At the PET-MAD-S 1.6 (machine-learned potential) level, Pb2CGe in R3m, No. 160 shows a formation energy of 1.0 eV per atom.

At the PET-OMat-S (machine-learned potential) level, CoCu in P6_3/mmc, No. 194 shows a formation energy of 0.1 eV per atom.